DFT results

r2SCAN run on Hf2WVO8 (Cmmm), -1% biaxial strain in the (100) plane finished: net spin moment = 0.25 μB per atom
PBE run on YZrFe₂Co₂ intermetallic (Imm2) finished: net spin moment = 0.81 μB per atom
PBEsol run on MnNiB₂P₂ (Pm), (010)-plane biaxial strain: -2.4% finished: net spin moment = 0.30 μB per atom
SCAN run on wüstite (iron(II) oxide), initially R3̄m finished: net spin moment = 2.00 μB per atom
r2SCAN run on RuCo intermetallic (Pm3̄m) finished: net spin moment = 1.71 μB per atom
WC run on BiRuLa2O6 (R3), at 10 GPa finished: net spin moment = 0.10 μB per atom
PBEsol run on TaNb4VN6 (P4/mmm), at 10 GPa finished: net spin moment = 0.05 μB per atom
PBEsol run on Co₂PdFe intermetallic (P2₁/m), (001)-plane biaxial strain: -0.75% finished: net spin moment = 1.56 μB per atom
BLYP run on beta-iron monoboride, (001) plane strained biaxially by +1.6%, remaining dimensions unchanged finished: net spin moment = 0.58 μB per atom; vs experiment: unstrained FeB (Pnma): saturation moment per atom = 0.56 μB (extrapolated to 0 K)
WC run on CoNiIn₂ intermetallic (P4/mmm), (100)-plane biaxial strain: +1% finished: net spin moment = 0.12 μB per atom
HSE03 run on hafnium vanadium sulfide (Hf₃VS₈) (P3̄m1), (0001) plane strained biaxially by +2%, remaining dimensions unchanged finished: net spin moment = 0.08 μB per atom
PBEsol run on Fe3Co2Ni (Cmmm), -1.5% uniaxial strain along [100] finished: net spin moment = 1.99 μB per atom
RPBE run on Fe (iron) (Im3̄m), relaxed from bcc finished: net spin moment = 2.31 μB per atom; vs experiment: saturation moment per atom = 2.22 μB (from saturation magnetisation)
HSE06 run on titanium zirconium selenide (TiZr₂Se₆) (Immm) finished: net spin moment = 0.11 μB per atom
PBEsol run on Fe₂PtNi intermetallic (P3m1), constrained to the Ru₂PtNi lattice finished: net spin moment = 1.61 μB per atom
optB88-vdW run on strontium zirconium ruthenium oxide (Sr₂ZrRuO₆) (I4/m) finished: net spin moment = 0.20 μB per atom
r2SCAN run on Fe₁₃Mn₃ intermetallic (P4/mmm) (remark: doubtful: the cell isn't fully relaxed) finished: net spin moment = 2.76 μB per atom
PBE run on Hf₂Ni₂Sn intermetallic (P4₂/mnm) finished: net spin moment = 0.00 μB per atom
LDA run on MnFeNi₆ intermetallic (Fm3̄m) finished: net spin moment = 1.17 μB per atom
HSE06 run on lanthanum titanium iron oxide (La₃Ti₂FeO₉) (P4/mmm) (remark: doubtful) finished: net spin moment = 0.07 μB per atom
LDA run on NiPS₃ (nickel phosphorus trisulfide) (C2/m), [100]–[010] shear strain: +2.25% finished: net spin moment = 0.00 μB per atom
r2SCAN run on As2RuFeO6 (R3m) finished: net spin moment = 0.47 μB per atom
PBE run on CoAg (Cmmm) finished: net spin moment = 0.87 μB per atom
r2SCAN run on strontium magnesium rhenium sulfide (Sr₂MgReS₆) (I4/m) finished: net spin moment = 0.10 μB per atom
PBEsol run on L12 MnNi3 (Pm-3m) finished: net spin moment = 1.16 μB per atom; vs experiment: saturation moment per atom = 1.1 μB (Cu3Au type, 0 K, ordered)
PBE+U run on strontium calcium chromium oxide (SrCa₃Cr₄O₁₂) (Pm) finished: net spin moment = 0.00 μB per atom
PBEsol run on Mn2Sb (P4/nmm), spins ferromagnetic finished: net spin moment = 1.62 μB per atom; vs experiment: Mn2Sb (tetragonal, P4/nmm): saturation moment per atom = 0.627 μB
PBE run on CoAg2Al3 (P3m1), -1% uniaxial strain along [1-100] finished: net spin moment = 0.09 μB per atom
PBEsol run on lanthanum manganese iron silicide (La₄MnFe₃Si₄) (P4̄m2), (110) plane strained biaxially by +4.5%, remaining dimensions unchanged finished: net spin moment = 0.10 μB per atom
PBEsol run on L10 platinum manganese (remark: not the ground state) finished: net spin moment = 2.14 μB per atom
PBE run on Zr5FeAs3 (P63/mcm) finished: net spin moment = 0.16 μB per atom
PBEsol run on potassium titanium selenide (KTiSe₂) (R3m), (0001)-plane biaxial strain: -3% finished: net spin moment = 0.00 μB per atom